Computed values

- VTiCa2N4 [P4mm]: DFT (r2SCAN) magnetic moment per atom 0.00 Bohr magnetons per atom
- AlFeLiH6 [P31c]: DFT (r2SCAN) magnetic moment per atom 0.00 Bohr magnetons per atom
- BaAu3GaS4 [C2221]: DFT (r2SCAN) magnetic moment per atom 0.00 Bohr magnetons per atom
- silver orthovanadate [R3c]: DFT (r2SCAN) magnetic moment per atom 0.00 Bohr magnetons per atom
- CoMn3Sb5 [Cmc21]: r2SCAN+rVV10 (remark: the magnetic order is undecided) magnetic moment per atom 0.00 Bohr magnetons per atom
- Tc3GaCu3YO12 [R-3]: r2SCAN+U magnetic moment per atom 0.30 Bohr magnetons per atom
- MnCuZnP2 [Pm]: r2SCAN+rVV10 magnetic moment per atom 0.00 Bohr magnetons per atom
- Tc5RuSb [Cmce]: DFT (r2SCAN) magnetic moment per atom 0.00 Bohr magnetons per atom
- HfFe3Co8Ga4 [R-3m]: DFT (r2SCAN) magnetic moment per atom 1.03 Bohr magnetons per atom
- ZnTa2O5 [Cmmm]: DFT (r2SCAN) magnetic moment per atom 0.00 Bohr magnetons per atom
- CoFe2In3GaO10 [R3m]: r2SCAN+U magnetic moment per atom 0.00 Bohr magnetons per atom
- TiO4C [P212121]: r2SCAN+rVV10 magnetic moment per atom 0.00 Bohr magnetons per atom